DFT results

With PBEsol, we obtain for CaGa(100) surface in Cmcm, No. 63 (slab thickness = 5.9 Å) a surface energy σ of 0.77 J m-2.

With PBE+rVV10L, we obtain for a (001)-oriented film of W (tungsten) (~8 Å thick, outermost W replaced by Mo) a density of states N(E) averaged over approximately EF ± 0.2 eV of 0.813 states/eV per atom.

Calculations on TiW₂(100) surface in C2/m, No. 12 (slab thickness = 3.9 Å) with PBE yield a surface energy σ of 2.85 J m-2.

With PBEsol, we obtain for NaBiS₂ (sodium bismuth sulfide) in R-3m, No. 166 a cell volume per atom of 23.5 Å^3/atom.

Calculations on a neutral Al vacancy in Re2Al in I4/mmm (27-atom cell, Al-rich) with PBE (remark: doubtful: it includes the strain energy of another functional's geometry) yield a formation energy E_f of 3.13 eV.

With PBEsol, we obtain for InGaTe₅(100) surface in I-4, No. 82 (slab thickness = 7.9 Å) a surface energy σ of 0.24 J m-2.

Calculations on a freestanding sheet of In₄TeSeS₂ in Pm, No. 6 (2 monolayers) with HSE06@PBE yield a theoretical electronic band gap of 1.77 eV.

Calculations on Cd_Ga in GaAlO₃ in R3c, No. 161 (substitution level 1/8) with PBEsol yield an a of 4.929 Å, a lattice parameter c of 13.27 Å, a mean dopant–neighbour distance over the 6 closest atoms of 2.205 Å and a relative change in mean atomic volume of 2.118 %.

With TPSS, we obtain for ordered Cs₀.₅Rb₀.₅O(100) surface in Imm2, No. 44 (slab thickness = 10.5 Å) an electron affinity of 0.89 eV.

With PBEsol, we obtain for TaMo₂(001) surface in Cmcm, No. 63 (slab thickness = 11.2 Å) (remark: doubtful) a density of states N(E) averaged over approximately EF ± 0.2 eV of 0.764 states/eV per atom.

With PBE, we obtain for YNaOS(11-20) surface in P3m1, No. 156 (slab thickness = 8.5 Å) (remark: doubtful: it includes the strain energy of another functional's geometry) a surface energy σ of 0.40 J m-2.

Calculations on Ta2VW3 in Cmmm with PET-MAD-S 1.6 (machine-learned potential) yield a formation enthalpy of -0.08 eV/atom.